monoclinic WMo3 (C2/m) / PBEsol+DMFT / highest long-lived on-site d-electron moment in the paramagnetic (PM) phase 0.071 μ_B / maximum short-time (τ = 0) d-shell moment 1.738 μ_B / mass enhancement m*/m 1.079
monoclinic Li3PTeSe3 (Cm), +1.5% biaxial strain in the (100) plane / HSE06 / calculated E_g (direct) 2.571 eV
BaCdSe2O6 (R-3) / r²SCAN / hole effective mass (harmonic mean over directions) 2.820 m₀
trigonal Cd2SnS2Se (P3m1) / r²SCAN / G_Hill 29.07 GPa / isotropic Young's modulus in the Voigt–Reuss–Hill (VRH) scheme 76.54 GPa / single-crystal elastic constant C11 108.2 GPa / single-crystal elastic constant C12 51.49 GPa / single-crystal elastic constant C13 51.03 GPa / single-crystal elastic constant C33 102.4 GPa
orthorhombic Cd2Ag3 (Immm), -1.5% uniaxial strain along [001] / AM05 / calculated band gap E_g 0.00 eV
NaScS2 (R3m) / PBEsol on HSE06 bands + spin-orbit coupling / hole mobility μ_h at 300 K (averaged over directions) 30.80 cm²/(V s) / basal-plane hole mobility at 300 K 43.09 cm²/(V s) / hole drift mobility μ_p (∥ c, T = 300 K) 6.244 cm²/(V s)
YPt2Al (P63/mmc) / HSE06 (remark: doubtful: it includes the strain energy of another functional's geometry) / E_f -1.34 eV per atom
Mo2Sn3Sb (Fmm2) / SOGGA11 / E_f -0.13 eV per atom
triclinic PbCd5Te3S3 (P1) / SOGGA / hole effective mass (harmonic mean over directions) 0.788 m₀ / enthalpy of mixing ΔH_mix from the R3 end members PbCd5S6 and PbCd5Te6 -8.915 meV per atom
cubic RbTaO3 (Pm-3m) / SOGGA / calculated band gap E_g 2.00 eV
V2Zn5Fe (C222) / PBEsol (remark: doubtful: it relaxed to a cell whose proportions differ from the given one's by over 8%) / spin polarisation near the Fermi level 45.02 % / G_Hill 41.88 GPa / isotropic Young's modulus in the Voigt–Reuss–Hill (VRH) scheme 113.3 GPa / Poisson's ratio (Voigt–Reuss–Hill average) 0.353 / longitudinal sound velocity v_l (polycrystalline) 4.884 km/s / transverse wave speed c_T in a polycrystalline solid 2.327 km/s
orthorhombic Ti3MoC2N2 (Cmmm) / PBEsol / ρ(300 K) 27.4 μΩ-cm
Sr2ScO3H (I4mm), on the lattice of Sr2AlO3H / PBEsol (remark: without LO-TO splitting) / highest optical phonon frequency at Γ 1109 cm-1
Zn2Hg2SSeTe2 (Cmm2) / r²SCAN / lowest optical-branch frequency at the BZ center (negative for an imaginary mode) 20.82 cm-1
L11 PdPt (R-3m) / vdW-DF-cx / volume 14.9 Å^3/atom
orthorhombic RuNO2F6 (Cmmm) / HSE06+D3(BJ) / incompressibility 15 GPa